First-principles data

ordered Sn₀.₅Ge₂.₅N₄ in Pm / r2SCAN / mean high-frequency relative permittivity 5.001 / direction-averaged n(0) 2.236
ordered InTe₀.₅S₀.₅ in Pmn2₁ / PBEsol (remark: doubtful) / mean high-frequency relative permittivity 14.88 / direction-averaged n(0) 3.858
Ga₂ZnSTeSe₂ in P1 / PBEsol / mean high-frequency relative permittivity 8.366 / direction-averaged n(0) 2.893
Sc₂CuAgSe₄ in I4̄2m / PBEsol / mean high-frequency relative permittivity 8.392 / direction-averaged n(0) 2.897
SnSrAuAgCl₆ in R3 / r2SCAN / mean high-frequency relative permittivity 3.636 / direction-averaged n(0) 1.907
CsBrF₂ in Pnnm, under 4 GPa / PBEsol / mean high-frequency relative permittivity 2.877 / direction-averaged n(0) 1.696
Na2HgSiSeTe3 in Cm / r2SCAN (remark: doubtful) / mean high-frequency relative permittivity 7.079 / direction-averaged n(0) 2.661
HfLi₂Cs₂Se₄ in C222 / PBEsol / mean high-frequency relative permittivity 4.199 / direction-averaged n(0) 2.049
BiIn₂Pt₄Ti₄Sb in I4̄ / PBEsol (remark: doubtful) / mean high-frequency relative permittivity 22.09 / direction-averaged n(0) 4.699
K₆O₂Se in P3̄1m / PBEsol (remark: doubtful) / mean high-frequency relative permittivity 3.456 / direction-averaged n(0) 1.859
Y2BiSbSe6 in Pm / r2SCAN (remark: doubtful) / mean high-frequency relative permittivity 10.51 / direction-averaged n(0) 3.241
Cs₆OS₂ in P3̄m1 / PBEsol / mean high-frequency relative permittivity 4.399 / direction-averaged n(0) 2.098 / double refraction (ne − no) 0.012
PbSnK₂F₆ in Pm / PBEsol / mean high-frequency relative permittivity 2.617 / direction-averaged n(0) 1.618
yellow-phase cesium lead iodide / PBEsol / mean high-frequency relative permittivity 5.010 / direction-averaged n(0) 2.238; vs measured: CsPbI3 (phase not stated): refractive index = 2.46 (at 435 nm)
GaIn₅P₆ in P4̄m2 / PBEsol (remark: doubtful) / mean high-frequency relative permittivity 11.46 / lattice thermal conductivity at 300 K, averaged over x, y and z 33.46 W/(m K) / phonon thermal conductivity perpendicular to the c-axis at 300 K 36.43 W/(m K) / c-axis lattice thermal conductivity at 300 K 27.52 W/(m K) / direction-averaged lattice contribution to the thermal conductivity at 300 K with every element isotopically pure 33.92 W/(m K) / direction-averaged n(0) 3.385
Al₄GaP₄N in P1 / r2SCAN+D3(BJ) / mean high-frequency relative permittivity 7.700 / direction-averaged n(0) 2.775
PbK₂STe in P2₁/m / PBEsol / mean high-frequency relative permittivity 5.655 / direction-averaged n(0) 2.378
TaRbSI₂Cl₂ in C2 / PBEsol / mean high-frequency relative permittivity 4.572 / direction-averaged n(0) 2.138
GaCdZnNaO₄ in I4̄ / PBEsol (remark: doubtful) / mean high-frequency relative permittivity 4.376 / direction-averaged n(0) 2.092
BaSrSe2O8 in P-3m1 / PBEsol / mean high-frequency relative permittivity 2.693 / direction-averaged n(0) 1.641 / double refraction (ne − no) -0.040
ordered Cd₀.₆Zn₀.₄Se₀.₄Te₀.₆ in Imm2 / HLE16 / mean high-frequency relative permittivity 5.891 / direction-averaged n(0) 2.427
CdMg₂TeSe₂ in P2₁ / PBEsol / mean high-frequency relative permittivity 5.822 / direction-averaged n(0) 2.413
clinocervantite (antimony tetroxide) / r2SCAN+D3(BJ)-ATM / mean high-frequency relative permittivity 4.790 / direction-averaged n(0) 2.189; vs measured: SbO2 (cervantite, Pna21): refractive index = 2 (at 589 nm, single value listed)
Pd₂SrRaO₆ in P3m1 / PBEsol / mean high-frequency relative permittivity 5.621 / direction-averaged n(0) 2.371